RaI₄ (space group No. 2) by PBEsol -> formation enthalpy -1.3 eV per atom
NbRhPtPd (space group I-4m2) by PET-OMAD-S (machine-learned potential) -> formation enthalpy -0.6 eV per atom
Fr₂KI₃ (space group No. 164) by PBEsol -> formation enthalpy -1.6 eV per atom
NbB₃ (space group No. 15) by vdW-DF2 (remark: doubtful: it includes the strain energy of another functional's geometry) -> formation enthalpy -0.3 eV per atom
Ca₄GeTe₄Se (space group No. 79) by PBEsol -> formation enthalpy -1.4 eV per atom
CuSiP₂ (space group No. 122) by LDA -> formation enthalpy -0.2 eV per atom
TaMn₃Ni₁₂ (space group No. 123) by AM05 (remark: doubtful: it includes the strain energy of another functional's geometry) -> formation enthalpy -0.1 eV per atom
PbZn₃SSe₃ (space group No. 25) by HSE06 -> formation enthalpy -0.7 eV per atom
Mn2FePtNiPd7 (space group Cm) by PBEsol -> formation enthalpy -0.2 eV per atom
Ti2TaAl3 (space group Cmmm) by HSE06 (remark: doubtful: it includes the strain energy of another functional's geometry) -> formation enthalpy -0.4 eV per atom
KAgF3 (space group Pnma) by r²SCAN -> formation enthalpy -2.0 eV per atom
Cs2HgSnTe4 (space group I-42m) by PBEsol -> formation enthalpy -0.6 eV per atom
W₃TaMo₂Al₂ (space group No. 25) by MS1 -> formation enthalpy -0.2 eV per atom
RuNi₅ (space group No. 59) by PBEsol -> formation enthalpy 0.1 eV per atom
CaMgHg₂Zn₃S₇ (space group No. 8) by MACE-MPA-0 (machine-learned potential) -> formation enthalpy -0.8 eV per atom
TaRu (space group Cmmm) by r²SCAN -> formation enthalpy -0.4 eV per atom
Cs₃RbSn₄Bi₄ (space group No. 8) by PBEsol -> formation enthalpy -0.3 eV per atom
Y₂Hf₄C₃N₃ (space group No. 10) by PBEsol -> formation enthalpy -1.4 eV per atom
Ti₂Al (space group No. 62) by MS-B86bl (remark: doubtful: it includes the strain energy of another functional's geometry) -> formation enthalpy -0.3 eV per atom
WCo2Al (space group P4/mmm) by MACE-MPA-0 (machine-learned potential) -> formation enthalpy -0.3 eV per atom
ZrAu2Al (space group P63/mmc) by MS-B86bl (remark: doubtful: it includes the strain energy of another functional's geometry) -> formation enthalpy -0.7 eV per atom
MgSc₅Ir₄ (space group No. 123) by PET-MAD-S 1.6 (machine-learned potential) -> formation enthalpy -0.9 eV per atom
Hf3Si (space group I-4) by r²SCAN -> formation enthalpy -0.5 eV per atom
NbNiGe (space group No. 62) by SevenNet-0 (machine-learned potential) -> formation enthalpy -0.5 eV per atom